Simulation summary

## LaGeSi [I-4m2, #119], (100) surface, film thickness 8.6 Å
PBE results
work function: 3.14 eV

## beta-Si3N4, (0001) surface, film thickness 4.4 Å
PBEsol+D3(BJ) results
ionization energy: 5.88 eV

## B11SiAs2 [P1, #1], two solute atoms far from each other
r²SCAN results
shortest distance between the two Si atoms: 3.682 Å

## Ga4TaNb3O16 [I-42m]
MACE-MPA-0 (machine-learned potential) results
bulk modulus: 168 GPa

## Na2CO3 [C2/m, #12], boron at the carbon position, 1 in every 8 substituted
PBE results
substitution energy: -0.58 eV

## ordered Mg3PSb0.5As0.5 [C2/m, #12]
PBEsol results
remark: doubtful: the cell and its end members may not have kept one structure
energy of mixing from Mg3PAs and Mg3PSb in the Cmme structure: 2.437 meV/atom

## WSeTe [Pm, #6], free-standing 2D crystal, 2L
PBEsol results
ionization energy: 4.86 eV

## GeHfO4 [Cmmm], (100) surface, 9.8 Å film
WC results
remark: doubtful: it includes the strain energy of another functional's geometry
surface energy: 1.10 J/m2

## ordered Ca3Sn0.5Ge0.5O [Fm-3m, #225], phosphorus at the germanium position, 1 in every 4 substituted
PBE results
theoretical gap between filled and empty levels: 0.000 eV

## Li3N [P6/mmm], Pt substituting for Li (2-fold site), under +1% of biaxial strain in the (0001) plane, 1 in 24
HSE06 results
theoretical gap between filled and empty levels: 0.000 eV
net spin moment of the cell: 1 μB
largest spin moment on one atom: 0.445 μB

## Ti3CN2 [Immm], (001) surface, 18.2 Å film
PBE results
work function: 2.95 eV

## TiMoAl10 [P312, #149], neutral antisite titanium on the aluminum sublattice (site 4 of 5), calculated in a cell of 36 atoms
LDA results
density of states within about 0.4 eV of the Fermi level: 0.477 states/eV per atom

## C [R-3, #148], (10-11) surface, H-passivated thin film, t = 3.9 Å
HSE06@PBE results
electron affinity: 0.83 eV

## CdCl2 [R-3m, #166], free-standing 2D crystal, 2L
SCAN results
ionization energy: 8.36 eV

## Na3I2Br [P-6m2]
PBEsol results
lattice constant a: 4.322 Å
lattice constant c: 11.46 Å
density: 3.607 g/cm³
mean distance to the nearest neighbour: 3.113 Å
shortest distance between two atoms: 3.040 Å

## SnC3Si8 [Cm, #8]
PBEsol results
mean distance from Sn to its 4 nearest neighbours: 2.462 Å
mean distance from C to its 4 nearest neighbours: 1.954 Å

## Mo4ReS10 [Cm, #8], free-standing 2D crystal, 1L nanosheet
vdW-DF-cx results
density of states within about 0.2 eV of the Fermi level: 0.347 states/eV per atom

## B1 AlN, (110) surface, film thickness 8.6 Å
PBEsol results
surface energy: 3.35 J/m2

## ordered PtGe0.5Si0.5 [Pmn2_1, #31], (100) surface, film thickness 9.1 Å
PBE results
mean distance to the nearest neighbour: 2.434 Å
distance between the film's outermost nuclei: 7.709 Å
shortest distance between two atoms: 2.354 Å

## Cd2Hg3ZnTe6 [Cm]
MACE-MPA-0 (machine-learned potential) results
lowest optical phonon at the zone centre (negative if imaginary): 24.70 cm⁻¹

## zinc-blende ZnO, (110) surface, film thickness 8.0 Å
PBEsol results
ionization energy: 5.99 eV
experimental value: ZnO (P63mc): ionisation energy = 7.82 eV (photothreshold)

## LaCoSi [P4/nmm, #129], (100) surface, film thickness 10.1 Å
PBE results
net moment: 0.00 μB/atom

## Pt2Si3 [P6_3/mmc, #194], neutral silicon-site vacancy (6-fold site), Pt-rich case, periodic cell with 40 atoms
PBE results
remark: doubtful
defect formation energy: -0.16 eV

## ordered GaP0.5As0.5 [Pmn2_1, #31], (100) surface, film thickness 7.9 Å
PBE results
ionization energy: 5.19 eV

## skippenite (Bi2Se2Te), free-standing 2D crystal, 2L
r2SCAN+D3(BJ) results
mean distance to the nearest neighbour: 2.939 Å
height between the outermost atoms: 17.22 Å
mean spacing of the layers: 9.965 Å

## ordered Cd0.75Zn0.25S0.75Se0.25 [P3m1, #156], neutral sulfur-site vacancy (site 2 of 3), pure-element reservoirs, 32-atom supercell
PET-OMAD-S (machine-learned potential) results
defect formation energy: 2.65 eV

## VOCl [Pmmn, #59], free-standing 2D crystal, 1L nanosheet
PBE+D3(BJ) results
mean distance to the nearest neighbour: 2.081 Å
height between the outermost atoms: 5.183 Å
lattice constant a: 3.323 Å
lattice constant b: 3.734 Å

## CoNi2Si6 [Immm], (100) surface, 3.8 Å film
LDA results
remark: doubtful
density of states within about 0.2 eV of the Fermi level: 0.324 states/eV per atom

## GeSb2Te4 [R-3m, #166], aluminum at the germanium position, 1 in every 4 substituted
TPSS results
remark: doubtful: it includes the strain energy of another functional's geometry
substitution energy: -0.69 eV

## Pb6SeTe5 [P-3m1, #164], (10-10) surface, film thickness 11.7 Å
PBEsol results
electron affinity: 4.16 eV

## VFe, (110) film, about 10 Å thick, with Co for the outermost V
WC results
remark: doubtful
net moment: 0.99 μB/atom

## PtPdSi2 [Pmn21], (100) surface, 7.1 Å film
AM05 results
density of states within about 0.2 eV of the Fermi level: 0.378 states/eV per atom